Calculated properties

Crystal & Case & Method & Remark & Result \\
\hline
free-standing (101)-oriented film of polar orthorhombic HfO2 (Pmn21, 6 cation layers thick) & orientation indexed to a 3.4 × 5.1 × 3.8 Å cell, 1 H2O taken up at each surface in every 26 Å² lateral cell, face naming from the as-cut polarization & HSE06 on r2SCAN+rVV10 geometries & not checked against measurements; the film left that phase as it relaxed, and what it became depends on the search & slab energy in excess of the bulk crystal and free H2O at 0 K, divided by the total area of both surfaces 0.265 J/m²; energy measured from the monoclinic (P21/c) bulk and a reservoir of free H2O at 0 K 207.7 meV per cation \\
amorphous In-Zn oxide (In:Zn = 5:1) & nearest metal to an H on metal at interstitial H (charge -1) & r2SCAN ΔSCF & not checked against measurements; a learned potential made the glass; some sites include a lasting rearrangement of the glass; most sites probably have a lower form & 1σ spread of the Zn 2p core-level binding-energy shift over 5 sites where that atom is Zn 0.16 eV \\
amorphous 1:4:1 indium-gallium-zinc oxide & O atom (bonded to 3 Ga; 3.46 Å from the defect) at interstitial H (charge -1; as a hydroxyl; nearest metals Ga at 2.4 Å, Ga at 2.4 Å, Ga at 2.5 Å, In at 2.6 Å and Ga at 2.8 Å) & DFT-r2SCAN & such values missed their lab check; a learned potential made the glass; metals trap two of the electrons, and in HSE06 such forms are almost never as stable as charge +1; includes a lasting rearrangement of the glass & ¹⁷O QCC (C_Q) 6.24 MHz; electric-field-gradient (EFG) asymmetry η 0.25 \\
film of SiO2 on (001) Si0.5Ge0.5 fully strained to Si & O atom (bonded to 2 Si at 1.62 to 1.65 Å with an angle of 150°; 3.2 Å from the defect's centre; 0.7 Å into the amorphous SiO2 from the interface) at a Si dangling bond (backed by three O) (charge 0; spin moment 1 μB; 3.2 Å into the amorphous SiO2 from the interface) in a stack & HSE06 ΔSCF & atoms' shifts narrowly missed their lab check; one small model of the interface; the alloy is an ordered stand-in; the mean of any spin-split line & ΔEB(O 1s) referenced to the average line position inside the a-SiO2 layer without the defect -0.62 eV \\